First-principles data

* MgGa2SnN4 (space group Pc): DFT-r2SCAN calculated density 5.59 g/cm³, ΔE vs. competing phases 14 meV/atom, E_coh per atom 4.27 eV/atom
* BaLaCuSe3 (space group Pnma): DFT-r2SCAN calculated density 5.98 g/cm³, E_coh per atom 4.78 eV/atom
* NaLi3TiTeSe3 (space group Pnma), no spin: r2SCAN+rVV10 calculated density 3.38 g/cm³, E_coh per atom 3.65 eV/atom
* Bi2Lu2Te2O9Cl2 (space group P1, #1): r2SCAN+U calculated density 7.35 g/cm³, ΔE vs. competing phases 61 meV/atom
* InY3SbAsTe2 (space group R3m, #160): DFT-r2SCAN calculated density 5.73 g/cm³, ΔE vs. competing phases 47 meV/atom, E_coh per atom 4.46 eV/atom, Fermi-level density of states 0.09 per eV per atom
* Si2OCl6 (space group C2/c, #15): r2SCAN+rVV10 calculated density 1.96 g/cm³, ΔE vs. competing phases 19 meV/atom, E_coh per atom 4.00 eV/atom
* Pt7Ti (space group I4/mmm, #139): DFT-r2SCAN calculated density 19.32 g/cm³, ΔE vs. competing phases 26 meV/atom, E_coh per atom 6.06 eV/atom, Fermi-level density of states 0.86 per eV per atom
* Ca3HgZn2Al10Te20 (space group P1): DFT-r2SCAN calculated density 4.71 g/cm³, E_coh per atom 3.27 eV/atom
* Zr3Sc5 (space group Amm2, #38): DFT-r2SCAN calculated density 4.29 g/cm³, ΔE vs. competing phases 26 meV/atom, E_coh per atom 4.63 eV/atom, Fermi-level density of states 1.32 per eV per atom
* Mg2SiS2O6F8 (space group C2/m, #12): r2SCAN+rVV10 calculated density 2.79 g/cm³, ΔE vs. competing phases 87 meV/atom, E_coh per atom 4.63 eV/atom
* Al5BeMgAg5Te12 (space group P1, #1): HSEsol calculated density 5.29 g/cm³, ΔE vs. competing phases 12 meV/atom
* Ag2GeS3 (space group Pnnm, #58): r2SCAN+rVV10 calculated density 4.92 g/cm³, ΔE vs. competing phases 26 meV/atom, E_coh per atom 3.54 eV/atom; vs lab value: Ag2GeS3 (orthorhombic, Cmc21): density 4.82 g/cm³ (experimental)
* Cu24AsSe11 (space group P1, #1): DFT-r2SCAN calculated density 6.83 g/cm³, ΔE vs. competing phases 37 meV/atom, E_coh per atom 3.56 eV/atom, Fermi-level density of states 0.16 per eV per atom
* NiRh3O8 (space group Fmmm): DFT-r2SCAN calculated density 6.83 g/cm³, ΔE vs. competing phases 32 meV/atom, E_coh per atom 4.55 eV/atom, Fermi-level density of states 0.41 per eV per atom
* PdHf4Ge4 (space group Pnma, #62): DFT-r2SCAN calculated density 11.47 g/cm³, ΔE vs. competing phases 42 meV/atom, E_coh per atom 5.71 eV/atom, Fermi-level density of states 0.31 per eV per atom
* Sr8O7 (space group Fm-3m, #225): DFT-r2SCAN calculated density 4.76 g/cm³, ΔE vs. competing phases 63 meV/atom, E_coh per atom 5.00 eV/atom